{"formula": "amorphous In-Ga-O with In:Ga = 2:1", "case": "O atom (bonded to 1 In and 2 Ga; 3.68 Å from the defect) at interstitial H (charge -1; as a hydroxyl; nearest metals In at 2.8 Å, In at 2.8 Å, In at 3.0 Å, In at 3.0 Å and In at 3.2 Å)", "xc": "r²SCAN", "remark": "such values missed their lab check; a learned potential made the glass; metals trap two of the electrons, and in HSE06 such forms are almost never as stable as charge +1; includes a lasting rearrangement of the glass", "C_Q(¹⁷O) [MHz]": 5.85, "EFG asymmetry parameter η": 0.48}
{"formula": "amorphous In-Zn-O with In:Zn = 2:1", "case": "O atom (bonded to 2 In and 2 Zn; 2.83 Å from the defect) at an O vacancy holding two H (charge 0; as two H on metals; the missing O was bonded to 4 In; nearest metals In at 2.1 Å, In at 2.3 Å, In at 2.4 Å, In at 2.8 Å and Zn at 3.7 Å)", "xc": "HSE06 on r2SCAN geometries", "remark": "such values missed their lab check; a learned potential made the glass", "C_Q(¹⁷O) [MHz]": 4.27}
{"formula": "amorphous InGaZnO_x (In/Ga/Zn molar ratio 10/1/1)", "case": "O atom (bonded to 4 In; 3.36 Å from the defect) at an O vacancy (charge +2; the missing O was bonded to 3 In and 1 Ga; nearest metals Ga at 2.0 Å, In at 2.3 Å, In at 2.4 Å, In at 2.9 Å and In at 3.5 Å)", "xc": "r²SCAN", "remark": "such values missed their lab check; a learned potential made the glass; includes a lasting rearrangement of the glass", "C_Q(¹⁷O) [MHz]": -3.08, "EFG asymmetry parameter η": 0.76}
{"formula": "amorphous In-Ga-Zn oxide (In:Ga:Zn = 3:1:1)", "case": "O atom (bonded to 2 In and 1 Ga; 2.86 Å from the defect) at an O vacancy (charge +2; the missing O was bonded to 3 In and 1 Zn; nearest metals Zn at 2.1 Å, In at 2.3 Å, In at 2.4 Å, In at 2.6 Å and Ga at 3.8 Å)", "xc": "HSE06 on r2SCAN geometries", "remark": "such values missed their lab check; a learned potential made the glass", "C_Q(¹⁷O) [MHz]": 6.72}
{"formula": "amorphous Ga2O3 (a-Ga2O3)", "case": "O atom (bonded to 3 Ga; 3.96 Å from the defect) at interstitial H (charge -1; as a hydroxyl; nearest metals Ga at 2.4 Å, Ga at 2.4 Å, Ga at 2.5 Å, Ga at 3.0 Å and Ga at 3.2 Å)", "xc": "LAK on r2SCAN geometries", "remark": "such values missed their lab check; a learned potential made the glass; metals trap two of the electrons", "C_Q(¹⁷O) [MHz]": 5.03}
{"formula": "amorphous Ga-Zn-O with Ga:Zn = 5:1", "case": "O atom (bonded to 3 Ga; 3.00 Å from the defect) at an O vacancy (charge 0; the missing O was bonded to 3 Ga; nearest metals Ga at 1.5 Å, Ga at 1.6 Å, Ga at 2.1 Å, Ga at 3.6 Å and Ga at 3.7 Å)", "xc": "HSE06 on r2SCAN geometries", "remark": "such values missed their lab check; a learned potential made the glass", "C_Q(¹⁷O) [MHz]": 6.27}
{"formula": "amorphous In-Ga-O with In:Ga = 1:2", "case": "O atom (neighbours Ga at 1.85 Å (which has 4 O), Ga at 1.86 Å (4 O), Ga at 1.96 Å (5 O); 3.0 Å from the defect) at an O vacancy (charge +2; the missing O was bonded to 3 Ga; nearest metals Ga at 2.2 Å, Ga at 2.6 Å, Ga at 2.6 Å, Ga at 3.1 Å and Ga at 3.2 Å)", "xc": "HSE06 on r2SCAN geometries", "remark": "such values missed their lab check; a learned potential made the glass; includes a lasting rearrangement of the glass", "C_Q(¹⁷O) [MHz]": 6.29, "EFG asymmetry parameter η": 0.64}
{"formula": "amorphous In2O3 (a-In2O3)", "case": "O atom (bonded to 3 In; to 4 In without the defect; 3.48 Å from the defect) at interstitial H (charge +1; as a hydroxyl; nearest metals In at 2.4 Å, In at 2.7 Å, In at 2.7 Å, In at 2.8 Å and In at 2.8 Å)", "xc": "LAK on r2SCAN geometries", "remark": "such values missed their lab check; a learned potential made the glass", "C_Q(¹⁷O) [MHz]": -2.54}
{"formula": "amorphous In-Ga-Zn oxide (In:Ga:Zn = 2:3:1)", "case": "O atom (bonded to 4 In; 3.87 Å from the defect) at an O vacancy (charge +2; the missing O was bonded to 2 In, 1 Ga and 1 Zn; nearest metals In at 2.0 Å, Zn at 2.0 Å, In at 2.4 Å, Ga at 2.6 Å and Ga at 3.6 Å)", "xc": "LAK on r2SCAN geometries", "remark": "such values missed their lab check; a learned potential made the glass; the sign means little, as η is near 1", "C_Q(¹⁷O) [MHz]": -1.68}
{"formula": "amorphous InGaZnO_x (In/Ga/Zn molar ratio 2/1/2)", "case": "O atom (bonded to 1 In and 2 Ga at 1.84 to 2.20 Å), defect-free, quenched sample 5", "xc": "r2SCAN with semicore states", "remark": "such values missed their lab check; a learned potential made the glass", "C_Q(¹⁷O) [MHz]": 5.51}
{"formula": "amorphous InGaZnO_x (In/Ga/Zn molar ratio 3/2/1)", "case": "O atom (bonded to 2 In, 1 Ga and 1 Zn; 2.73 Å from the defect) at interstitial H (charge +1; as a hydroxyl; nearest metals In at 2.5 Å, Zn at 2.5 Å, Zn at 2.8 Å, In at 2.9 Å and In at 3.0 Å)", "xc": "LAK on r2SCAN geometries", "remark": "such values missed their lab check; a learned potential made the glass", "C_Q(¹⁷O) [MHz]": 2.48}
{"formula": "amorphous In-Zn-O with In:Zn = 1:5", "case": "O atom (of a hydroxyl; neighbours Zn at 2.04 Å (which has 4 O), Zn at 2.13 Å (4 O), Zn at 2.17 Å (5 O); H at 0.975 Å; 0.97 Å from the defect) at interstitial H (charge +1; as a hydroxyl; nearest metals Zn at 2.4 Å, Zn at 2.4 Å, Zn at 2.5 Å, Zn at 2.8 Å and Zn at 2.8 Å)", "xc": "r²SCAN", "remark": "such values missed their lab check; a learned potential made the glass", "C_Q(¹⁷O) [MHz]": -5.69, "EFG asymmetry parameter η": 0.36}
{"formula": "amorphous InGaZnO_x (In/Ga/Zn molar ratio 2/1/3)", "case": "O atom (bonded to 3 In and 1 Zn; 3.15 Å from the defect) at an O vacancy holding one H (charge +1; as H on metal; the missing O was bonded to 2 In, 1 Ga and 1 Zn; nearest metals Ga at 1.7 Å, In at 2.2 Å, In at 2.5 Å, Zn at 2.5 Å and Ga at 3.2 Å)", "xc": "r²SCAN", "remark": "such values missed their lab check; a learned potential made the glass", "C_Q(¹⁷O) [MHz]": 2.47, "EFG asymmetry parameter η": 0.75}
{"formula": "amorphous InGaZnO4", "case": "O atom (bonded to 1 In and 2 Ga; 2.65 Å from the defect) at an O vacancy holding one H (charge -1; as H on metal; the missing O was bonded to 1 In, 2 Ga and 1 Zn; nearest metals Ga at 1.5 Å, Zn at 1.7 Å, In at 2.4 Å, Ga at 2.5 Å and Ga at 2.9 Å)", "xc": "HSE06 on r2SCAN geometries", "remark": "such values missed their lab check; a learned potential made the glass; it may ionize in a larger cell; metals trap two of the electrons, and in HSE06 such forms are almost never as stable as charge +1", "C_Q(¹⁷O) [MHz]": 4.82}
{"formula": "amorphous InGaZnO_x (In/Ga/Zn molar ratio 4/1/1)", "case": "O atom (bonded to 4 In; 2.76 Å from the defect) at two interstitial H from a split H2 (charge 0; as one H on metal and a hydroxyl; the metals nearest to either H are In at 1.8 Å, In at 2.6 Å, In at 2.6 Å, In at 2.6 Å and In at 2.7 Å)", "xc": "r²SCAN", "remark": "such values missed their lab check; a learned potential made the glass; the sign means little, as η is near 1", "C_Q(¹⁷O) [MHz]": -3.61, "EFG asymmetry parameter η": 0.98}
{"formula": "amorphous In-Zn oxide (In:Zn = 1:1)", "case": "O atom (bonded to 1 In and 2 Zn; 2.76 Å from the defect) at interstitial H (charge +1; as a hydroxyl; nearest metals Zn at 2.3 Å, Zn at 2.3 Å, Zn at 2.6 Å, Zn at 2.9 Å and In at 3.0 Å)", "xc": "HSE06 on r2SCAN geometries", "remark": "such values missed their lab check; a learned potential made the glass", "C_Q(¹⁷O) [MHz]": 5.14}
{"formula": "amorphous In-Ga-Zn oxide (In:Ga:Zn = 1:1:2)", "case": "O atom (of a hydroxyl; neighbours Zn at 1.97 Å (which has 4 O), Zn at 2.00 Å (4 O), Zn at 2.38 Å (4 O); H at 0.982 Å; 0.98 Å from the defect) at interstitial H (charge +1; as a hydroxyl; nearest metals Zn at 2.3 Å, Zn at 2.4 Å, Ga at 2.8 Å, Zn at 3.1 Å and Ga at 3.2 Å)", "xc": "HSE06 on r2SCAN geometries", "remark": "such values missed their lab check; a learned potential made the glass", "C_Q(¹⁷O) [MHz]": 5.57, "EFG asymmetry parameter η": 0.66}
{"formula": "amorphous In-Ga oxide (In:Ga = 3:1)", "case": "O atom (bonded to 1 In and 2 Ga at 1.84 to 2.15 Å), defect-free, quenched sample 5", "xc": "LAK on r2SCAN geometries", "remark": "such values missed their lab check; a learned potential made the glass", "C_Q(¹⁷O) [MHz]": 4.63}
{"formula": "amorphous Ga-Zn-O with Ga:Zn = 2:1", "case": "O atom (bonded to 1 Ga and 2 Zn; 2.99 Å from the defect) at an O vacancy holding one H (charge +1; as H on metal; the missing O was bonded to 3 Ga; nearest metals Ga at 1.8 Å, Ga at 1.9 Å, Ga at 2.8 Å, Ga at 3.5 Å and Ga at 3.7 Å)", "xc": "HSE06 on r2SCAN geometries", "remark": "such values missed their lab check; a learned potential made the glass; includes a lasting rearrangement of the glass", "C_Q(¹⁷O) [MHz]": -4.43}
{"formula": "amorphous In-Ga-O with In:Ga = 1:1", "case": "O atom (bonded to 2 In and 2 Ga; to 2 In and 1 Ga without the defect; 3.42 Å from the defect) at an O vacancy holding two H (charge 0; as two H on metals; the missing O was bonded to 3 Ga; nearest metals Ga at 1.6 Å, Ga at 2.1 Å, Ga at 2.4 Å, In at 3.3 Å and Ga at 3.4 Å)", "xc": "LAK on r2SCAN geometries", "remark": "such values missed their lab check; a learned potential made the glass; includes a lasting rearrangement of the glass", "C_Q(¹⁷O) [MHz]": 3.12}
{"formula": "amorphous In-Zn oxide (In:Zn = 1:2)", "case": "O atom (bonded to 2 In and 2 Zn at 1.94 to 2.44 Å), defect-free, quenched sample 6", "xc": "LAK on r2SCAN geometries", "remark": "such values missed their lab check; a learned potential made the glass", "C_Q(¹⁷O) [MHz]": 2.65}
{"formula": "amorphous Ga-Zn-O with Ga:Zn = 1:5", "case": "O atom (bonded to 4 Zn; 3.70 Å from the defect) at an O vacancy holding two H (charge +2; as one H on metal and a hydroxyl; the missing O was bonded to 1 Ga and 3 Zn; nearest metals Ga at 1.7 Å, Zn at 2.1 Å, Zn at 2.1 Å, Zn at 2.3 Å and Zn at 3.4 Å)", "xc": "r²SCAN", "remark": "such values missed their lab check; a learned potential made the glass; the sign means little, as η is near 1", "C_Q(¹⁷O) [MHz]": -1.31, "EFG asymmetry parameter η": 0.98}
{"formula": "amorphous In-Ga-O with In:Ga = 1:5", "case": "O atom (bonded to 3 Ga; to 2 Ga without the defect; 3.50 Å from the defect) at interstitial H (charge +1; as a hydroxyl; nearest metals Ga at 2.3 Å, Ga at 2.5 Å, Ga at 2.6 Å, Ga at 2.7 Å and Ga at 2.9 Å)", "xc": "LAK on r2SCAN geometries", "remark": "such values missed their lab check; a learned potential made the glass", "C_Q(¹⁷O) [MHz]": 5.79}
{"formula": "amorphous Ga-Zn-O with Ga:Zn = 1:2", "case": "O atom (bonded to 1 Ga and 3 Zn at 1.81 to 2.21 Å), defect-free, quenched sample 4", "xc": "r2SCAN with semicore states", "remark": "such values missed their lab check; a learned potential made the glass", "C_Q(¹⁷O) [MHz]": -3.37}